{"compound": "half-Heusler lanthanum platinum bismuthide(100) slab", "method": "r2SCAN", "r²SCAN adsorption energy of O [eV]": -0.502, "*OOH adsorption energy ΔE from r2SCAN [eV]": 2.87, "atomic oxygen adsorption energy minus OOH adsorption energy from the r²SCAN meta-GGA [eV]": -3.37}
{"compound": "BaPd5(11-21) slab", "space_group": "#191", "system": "slab: large", "method": "r2SCAN", "r²SCAN adsorption energy of O [eV]": 0.40}
{"compound": "B2 HfCo(110) slab", "method": "r2SCAN", "r²SCAN adsorption energy of O [eV]": -2.84, "r²SCAN adsorption energy of C [eV]": 0.59, "carbon adsorption energy minus oxygen adsorption energy with the r2SCAN meta-GGA functional [eV]": 3.433}
{"compound": "YCu6O8(111) slab", "space_group": "#225", "method": "r2SCAN", "r²SCAN adsorption energy of O [eV]": 2.65, "*OH adsorption energy ΔE from r2SCAN [eV]": 0.44, "atomic oxygen adsorption energy minus OH adsorption energy from the r²SCAN meta-GGA [eV]": 2.22}
{"compound": "BiPd2Te3(0001) slab", "space_group": "#164", "method": "r2SCAN", "r²SCAN adsorption energy of O [eV]": 1.58, "*CO adsorption energy ΔE from r2SCAN [eV]": -0.06, "atomic oxygen adsorption energy minus CO adsorption energy from the r²SCAN meta-GGA [eV]": 1.644}
{"compound": "SrNi3Ge2(0001) slab", "space_group": "#194", "method": "r2SCAN", "r²SCAN adsorption energy of O [eV]": -1.37, "r²SCAN adsorption energy of N [eV]": -0.12, "nitrogen adsorption energy minus oxygen adsorption energy with the r2SCAN meta-GGA functional [eV]": 1.251}
{"compound": "YPd4(105) slab", "space_group": "#74", "method": "r2SCAN", "r²SCAN adsorption energy of O [eV]": 0.37, "*CO adsorption energy ΔE from r2SCAN [eV]": -2.07, "atomic oxygen adsorption energy minus CO adsorption energy from the r²SCAN meta-GGA [eV]": 2.432}
{"compound": "Ti2CN(01-18) slab", "space_group": "#166", "method": "r2SCAN", "r²SCAN adsorption energy of O [eV]": -0.252}